First-principles data

Within r2SCAN + spin-orbit coupling, electrons in CuZn2AlSe4 (I-42m) is found to have a Seebeck coefficient at 900 K (doping 1e+18 per cm³) of -391 μV/K, a Seebeck coefficient at 900 K (doping 1e+19 per cm³) of -204 μV/K and a Seebeck coefficient at 900 K (doping 1e+20 per cm³) of -73 μV/K.
Within r2SCAN + spin-orbit coupling, p-type transport in wurtzite-stannite copper cadmium germanium sulfide (remark: The undoped crystal's own electrons and holes change the coefficient by 10 μV/K or more up to 10¹⁹ per cm³ at 900 K, and the second set's often at heavier doping and lower temperature too. Those values hang on the gap, and on giving electrons and holes the same relaxation time. r2SCAN usually makes a gap too narrow. HSE06 gives these bands a gap of 1.67 eV) is found to have a Seebeck coefficient at 900 K (doping 1e+18 per cm³) of 174 μV/K, a Seebeck coefficient at 900 K (doping 1e+19 per cm³) of 529 μV/K, a Seebeck coefficient at 900 K (doping 1e+20 per cm³) of 346 μV/K and a Seebeck coefficient at 900 K (doping 1e+21 per cm³) of 170 μV/K.
Within r2SCAN + spin-orbit coupling, p-type transport in K2Mg5Sn3 (I4/mmm) (remark: The undoped crystal's own electrons and holes change the coefficient by 10 μV/K or more up to 10²¹ per cm³ at 300 K, up to 10²¹ at 600 K and up to 10²¹ at 900 K, and the second set's often at heavier doping and lower temperature too. Those values, of which some even have their sign reversed, hang on the overlap, and on giving electrons and holes the same relaxation time. r2SCAN can close a real gap. HSE06 gives these bands no gap) is found to have a Seebeck coefficient at 900 K (doping 1e+18 per cm³) of -46 μV/K, a Seebeck coefficient at 900 K (doping 1e+19 per cm³) of -45 μV/K, a Seebeck coefficient at 900 K (doping 1e+20 per cm³) of -38 μV/K and a Seebeck coefficient at 900 K (doping 1e+21 per cm³) of 32 μV/K.
Electron carriers in F2O4Pb2Se (C2/c) was studied in HSE06 + spin-orbit coupling, where its Seebeck coefficient at 900 K (doping 1e+18 per cm³) equals -762 μV/K, its Seebeck coefficient at 900 K (doping 1e+19 per cm³) equals -564 μV/K, its Seebeck coefficient at 900 K (doping 1e+20 per cm³) equals -366 μV/K and its Seebeck coefficient at 900 K (doping 1e+21 per cm³) equals -171 μV/K.
Within HSE06 + spin-orbit coupling, electron carriers in AuBaSe3 (P2_1/m) is found to have a Seebeck coefficient at 900 K (doping 1e+18 per cm³) of -1 μV/K, a Seebeck coefficient at 900 K (doping 1e+19 per cm³) of -1 μV/K, a Seebeck coefficient at 900 K (doping 1e+20 per cm³) of 0 μV/K and a Seebeck coefficient at 900 K (doping 1e+21 per cm³) of 4 μV/K.
Within HSE06 + spin-orbit coupling, electron carriers in InSSb (Cm) is found to have a Seebeck coefficient at 900 K (doping 1e+18 per cm³) of -548 μV/K, a Seebeck coefficient at 900 K (doping 1e+19 per cm³) of -355 μV/K, a Seebeck coefficient at 900 K (doping 1e+20 per cm³) of -192 μV/K and a Seebeck coefficient at 900 K (doping 1e+21 per cm³) of -92 μV/K.
Within HSE06 + spin-orbit coupling, electron carriers in InPSZn (R3m) is found to have a Seebeck coefficient at 900 K (doping 1e+18 per cm³) of -409 μV/K, a Seebeck coefficient at 900 K (doping 1e+19 per cm³) of -220 μV/K and a Seebeck coefficient at 900 K (doping 1e+20 per cm³) of -81 μV/K.
Electron carriers in ordered Hf0.25Ti0.75O2 (P-1) was studied in HSE06 + spin-orbit coupling (remark: The electrons are so heavy that they may hop rather than move in bands, which the calculation assumes), where its Seebeck coefficient at 900 K (doping 1e+18 per cm³) equals -851 μV/K, its Seebeck coefficient at 900 K (doping 1e+19 per cm³) equals -652 μV/K, its Seebeck coefficient at 900 K (doping 1e+20 per cm³) equals -454 μV/K and its Seebeck coefficient at 900 K (doping 1e+21 per cm³) equals -255 μV/K.